First-principles data

Task: estimate the DFT (PBE) result for ZrSnSi2O8 (I-4m2) (remark: doubtful: it includes the strain energy of another functional's geometry).
Answer: heat of formation -2.55 eV/atom

Q: What does DFT-LDA give for ordered WS0.5Se1.5 (P3m1) (-1.5% uniaxial strain parallel to [1-100])?
A: The hole effective mass (harmonic mean over directions) is 0.841 m_e, the E_strained − E_unstrained is 3.071 meV/atom and the axial stress under uniaxial loading (tensile positive) is -3.368 GPa.

Q: What does DFT (PBE) give for an isolated sheet of HfSTe (under an in-plane biaxial strain of -0.5%)?
A: The min. optical phonon freq. at Γ (imag. as negative) is 85.98 cm⁻¹.

Task: estimate the DFT (PBEsol) result for zinc-blende gallium antimonide.
Answer: theoretical bandgap 0.00 eV
In the lab, it shows a band gap of 0.7 eV (ZnS type, 298 K).